With HSE06+rVV10 on r2SCAN+rVV10 geometries, we obtain for one Pb atom on free-standing monolayer 1T-SnS2 with one S vacancy in the upper face (remark: the same calculation in r2SCAN+rVV10 missed its lab check) a binding energy (at its deepest site, against the free atom, positive if bound) of 3.39 eV, an energy relative to the free atom (at the transition state for passing through) of -1.34 eV, an energy relative to an adatom on the pristine sheet (at its deepest site) of -1.20 eV and an energy relative to an adatom on the pristine sheet (at the transition state for passing through) of 0.85 eV.
With r2SCAN meta-GGA, we obtain for Co on Al's site in wurtzite AlN (P63mc) (net spin 3 μB at charge -1 and 2 μB at charge -2) (remark: such energies were too low in their lab check) a vertical photoionization energy (electron release from charge -2) of 0.87 eV and a vertical emission energy if radiative (hole capture at charge -2) of 4.04 eV.
With r2SCAN+rVV10, we obtain for a free-standing (001) film of 6 cation layers cut from polar orthorhombic (Pca21) Hf0.5Zr0.5O2 (polar axis c, Hf and Zr in alternate planes, at +1.5% biaxial strain, with 1 × (OH⁻ added on the positive face and H⁺ added on the negative face) per 27 Å² cell) (remark: not checked against measurements; rough, as the bare film leaves this phase) an energy change from the bare film (per pair of charges put on the faces, taking up H2O, negative if favorable) of -1.310 eV.
With transition-state theory on r2SCAN+rVV10, we obtain for one HF molecule in GeO₂ with an amorphous structure (at one cell's bottleneck, in a ring of 9 Ge and 9 O atoms, centred 2.43 Å from the nearest atom of the undisturbed glass, closest contact H to O 1.75 Å) (remark: not checked against measurements; a learned potential made the glass; uncertain by an order of magnitude or more; a real film may be far more permeable) a log10 of the permeability in mol/(m s Pa) (that cell's, dilute gas, 200 °C) of -13.4 and a log10 of the permeability in mol/(m s Pa) (that cell's, dilute gas, 400 °C) of -13.8.
With optB88-vdW//rev-vdW-DF2, we obtain for the elementary step Ru(CO)₄* → Ru(CO)₃* + CO* over the Al termination of RuAl(100) in the presence of preadsorbed hydrogen (13.0 atoms/nm²) (slab area 1.07 × 10⁻¹⁴ cm² per cell) (remark: the same calculation in rev-vdW-DF2 missed its lab check on clean surfaces' barriers; the saddle has no imaginary mode on a rigid slab; the layer rearranges into a higher form than its reference, and a lower one may exist) an energy of the transition state relative to the gas-phase reactant of -2.79 eV and an energy of the transition state less that on the clean surface, both relative to the gas of 0.28 eV.
Calculations on an ordered monolayer of the phosphonic acid C18H39O3P (R-PO(OH)2 → RPO3* + H2, R = octadecyl) on clean Ta(110) with optB88-vdW on rev-vdW-DF2 geometries (remark: this kind of calculation missed its lab check) yield a packing density with the lowest energy per molecule (out of 3.72, 4.35 and 5.21) of 3.72 molecules/nm².
Calculations on a Zn atom (bonded to 4 O; 3.88 Å from the defect) at interstitial H (charge -1; as a hydroxyl; nearest metals Zn at 2.5 Å, In at 2.8 Å, In at 3.0 Å, In at 3.1 Å and Zn at 3.2 Å) in amorphous phase of In-Ga-Zn-O with 2:1:2 cation stoichiometry with r2SCAN meta-GGA (remark: such values missed their lab check; a learned potential made the glass; metals trap two of the electrons, and in HSE06 such forms are almost never as stable as charge +1) yield a quadrupole coupling C_Q of ⁶⁷Zn of -18.4 MHz and a field-gradient asymmetry η of 0.54.
With harmonic transition-state theory on optB88-vdW//rev-vdW-DF2, we obtain for the reaction Si2H6* → 2 SiH3* on Si-terminated CoSi2(111) precovered with 0.7 iPr-dad per nm² (1.49 nm² cell, iPr-dad: 1,4-diisopropyl-1,4-diazabutadiene) (remark: the same calculation in rev-vdW-DF2 missed its lab check on clean surfaces' barriers) a log10 of the forward rate constant in s⁻¹ (200 °C) of 2.1, a log10 of the forward rate constant in s⁻¹ (300 °C) of 3.8, a log10 of the forward rate constant in s⁻¹ (400 °C) of 4.9, a log10 of the backward rate constant in s⁻¹ (300 °C, per site at unit coverages) of -6.8 and a log10 of the reaction probability per collision from the gas (300 °C, if the layer doesn't block it) of -6.6.